DFT results

According to DFT-PBEsol, Mg2CuInS4 (space group I-42m, tetragonal) has a c13 of 57.03 GPa, a c33 of 82.55 GPa, a c44 of 30.19 GPa, a Poisson's ratio (Hill) of 0.354, a longitudinal sound speed in the polycrystalline material of 5.254 km s⁻¹ and an isotropic aggregate VS of 2.496 km s⁻¹.
According to BEEF-vdW, the (100) face of KMnCl3 (space group P4/mbm, tetragonal) (thickness t = 3.4 Å) (remark: not the ground state) has a largest local spin magnetic moment μ_spin of 4.453 μB.
According to rev-vdW-DF2, the (110) face of Rh5Cu (space group P4/mmm, tetragonal) (thickness t = 7.6 Å) (remark: doubtful: it includes the strain energy of another functional's geometry) has a surface energy γ of 2.67 J/m2.
At the HSE12s level, TiMoSe3Te (space group P3m1, trigonal) shows a near-Fermi-level density of states (DOS, window half-width ≈ 0.4 eV) of 0.221 states/eV per atom.
According to DFT (r2SCAN), V substituting for Si in Cu2SiS3 (space group Cmc21) (1 in 6) has a cell parameter a of 10.92 Å, a unit-cell parameter b of 6.364 Å, a unit-cell edge length c of 6.066 Å, a mean dopant-site bond length (CN = 4) of 2.256 Å and a per-atom volume change ΔV/V0 of 0.680 %.
According to DFT (r2SCAN), the (010) face of LiMnF4 (space group P21/c, monoclinic) (thickness t = 4.6 Å) has a net magnetization of 0.67 μ_B/atom.
According to SevenNet-l3i5 (machine-learned potential), AuAgIn (space group I4mm, tetragonal) has a cell volume per atom of 19.9 A^3/atom.
According to DFT (LDA), Sr2MnReSi2 (space group P-4m2) has a net magnetization of 0.42 μ_B/atom.
At the DFT (r2SCAN) level, TiRhAs (space group P31m, trigonal) shows a cell parameter a of 6.469 Å and a unit-cell edge length c of 3.728 Å.
At the DFT (r2SCAN) level, a (10-10) film of CaZnPb (about 12 Å thick) (remark: doubtful) shows a workfunction of 4.10 eV.
According to HISS, the (11-20) surface of ZnTe (space group P6422) (5.0 Å film) has a calculated smallest valence-to-conduction band gap at the same k-point of 2.216 eV. In experiments on bulk ZnTe (sphalerite, F-43m), the band gap is 2.2 eV.
At the DFT-PBEsol level, CdBiSb (space group P3m1, trigonal) shows a B0 of 47 GPa.